| crystal | space group | theory | result |
|---|---|---|---|
| Au6PtMg | I4/mmm, No. 139 | r²SCAN | density of states within about 0.2 eV of the Fermi energy 0.293 states/eV per atom; shear modulus (VRH average) 24.38 GPa; E_Hill 69.37 GPa; elastic constant C11 178.7 GPa; elastic constant C12 133.8 GPa; elastic constant C13 138.9 GPa |
| Al4PtNiIr4Mn2Ti4 | I-42m, No. 121 | MACE-MPA-0 (machine-learned potential) | elastic constant C44 112.5 GPa; Voigt-Reuss-Hill Poisson ratio ν_VRH 0.346; speed of sound (longitudinal, polycrystalline) 4.945 km/s; speed of sound (shear waves, polycrystal) 2.397 km/s; Debye temperature ΘD from the average sound velocity 332.1 K |